Calculated properties

the reactant complex of the gas-phase reaction Ru(cyclo[CHCHCHCHN])(EtCp) + Si(OH)(OSiH3)3 → Ru(EtCp)(OH) + Si(OSiH3)3(cyclo[NCHCHCHCH]) (singlet; second reactant: a molecular model of a lone silanol; surface modeled: silica) was studied in ωB97X-D3(BJ), where its length of the Ru–N bond that is cleaved in the reaction equals 2.17 angstrom, its Mayer bond order for the ruthenium–nitrogen bond that undergoes cleavage in the reaction equals 0.38, its length of the Si–O bond that is cleaved in the reaction equals 1.61 angstrom, its Mayer bond order for the silicon–oxygen bond that undergoes cleavage in the reaction equals 1.34, its separation of the ruthenium and oxygen atoms between which the reaction forms a bond equals 4.12 angstrom and its Mayer bond order of the Ru–O bond formed in the reaction equals 0.00.

Within ωB97X-D3(BJ), the gas-phase protolysis Ru(EtCp)(dmpd) + N2H4 → Ru(NH2NH)(dmpd) + EtCpH (EtCpH: 1-ethylcyclopentadiene, dmpd: 2,4-dimethylpentadienyl) is found to have a new Ru–N bond length in the first product of 1.95 angstrom, a Mayer bond order of the first product's new ruthenium–nitrogen bond of 1.17, a Hirshfeld charge q(Ru) in the first product of 0.34 e, a new H–C bond length in the second product of 1.11 angstrom and a H–C Mayer bond order in the second product (new bond) of 0.92.

Within ωB97X-D3(BJ), the gas-phase reaction Ru(cyclo[CHCHCHCHN])(EtCp) + Si(OH)(OSiH3)3 → Ru(EtCp)(OH) + Si(OSiH3)3(cyclo[NCHCHCHCH]) (second reactant: a molecular model of a lone silanol; surface modeled: silica) is found to have a Ru–N interatomic distance for the bond that reacts in the first reactant of 2.18 angstrom, a MBO of the reacting Ru–N bond in reactant 1 of 0.42, a net charge on the Ru atom in reactant 1 by Hirshfeld partitioning of 0.31 e, a R_Si–O (reacting bond in reactant 2) of 1.63 angstrom, a Mayer bond order of the second reactant's reacting silicon–oxygen bond of 1.34 and a Hirshfeld stockholder charge on the Si atom where the second reactant reacts of 0.61 e.

the transition state of the gas-phase reaction Ru(cyclo[CHCHCHCHN])(EtCp) + SiH(NH2)3 → RuH(EtCp) + Si(NH2)3(cyclo[NCHCHCHCH]) (singlet path; second reactant: a molecular model of a hydride on nitride; surface modeled: silicon nitride) was studied in ωB97X-D3(BJ) (remark: another of the model's groups binds in the highest saddle, which may lie too low), where its breaking Ru–N bond length equals 2.20 angstrom, its Mayer bond order for the Ru-N bond being cleaved equals 0.26, its breaking Si–H bond length equals 1.76 angstrom, its Mayer bond order for the Si-H bond being cleaved equals 0.49, its r(Ru–H) for the bond being formed equals 1.69 angstrom and its Mayer bond order of the incipient Ru···H bond equals 0.44.